CHGNet 0.3.0 (machine-learned potential) predicts that BaSrTi$_2$O$_6$ (No. 99) (+1.5% (001) biaxial strain) has an atomic volume of 13.0 Å³ per atom.